Computed values

Formula	Symmetry	Case	Functional	Remark	Result	measured
CdHg₃STe₃	R3m, #160	-	PET-MAD-S 1.6 (machine-learned potential)	-	volume 32.9 Å³ per atom	-
Au(001) surface	-	film thickness 12.5 Å	DFT-PBEsol	doubtful: it includes the strain energy of another functional's geometry	surface energy 1.21 J/m²	Au (Fm-3m): mean surface energy = 1.41 J/m² (near melting point)
NbWS4	R3m	Ta substituting for Nb, 1 in 4	vdW-DF-cx	doubtful: it includes the strain energy of another functional's geometry	substitution energy 0.04 eV	-
WSTe	P3m1, #156	As at the Te position (site 1 of 4), site fraction 1/12	PBE+D3(BJ)	doubtful	density of states within about 0.4 eV of the Fermi level 0.180 states/eV per atom	-